DFT results

We ran r2SCAN, for the best-conducting or the mean polarisation on hexagonal Lu₅Ge₃ in P6₃/mcm (remark: above a zero of ε1 at 0.55 eV that is too damped to count) and found that its lowest plasmon energy for the most conductive or the average polarisation is 15.61 eV. We ran r2SCAN, for the best-conducting or the mean polarisation on tetragonal Ta₄MoC₄ in I4/m (remark: above a zero of ε1 at 2.17 eV that is too damped to count) and found that its lowest plasmon energy for the most conductive or the average polarisation is 23.78 eV.